ordered Hf0.5Zr0.5O2 (Pc), complex formed by Ga replacing Hf and an O vacancy (Ga_Hf–V_O), polar orthorhombic phase, Hf and Zr in alternate (001) planes, charge +1, on the O site with 2 Hf at 2.04 to 2.14 Å and 1 Zr at 2.17 Å, atom: Ga with 6 O at 1.89 to 2.46 Å, part of the defect; r2SCAN ΔSCF (remark: such values missed their lab check, which had only other elements); Ga 2p XPS chemical shift vs. Ga on the Hf site (q = -1) 0.27 eV; initial-state Ga 2p binding-energy shift with respect to the Ga_Hf defect with charge -1 0.26 eV; core-hole screening contribution to the Ga 2p binding-energy shift with respect to substitutional Ga_Hf with charge -1 0.01 eV